{"formula": "bare Co(0001) slab", "case": "surface Co atom (bonded to 9 Co, and to 2 C of the adsorbate; 0.1 Å above the adsorbate-free surface's top heavy atom) beside intact adsorbed C2H4, adsorbed at an areal density of 1.19/nm²", "xc": "r²SCAN on r²SCAN+rVV10 geometries", "Bader effective charge of cobalt in the ground state [e]": 0.11, "final-state partial charge on Co from Bader analysis, including the charge of the core hole [e]": 0.01, "ground-state local spin moment of Co [Bohr magnetons]": 1.50, "Co local magnetic moment (spin part, with core hole) [Bohr magnetons]": 0.30}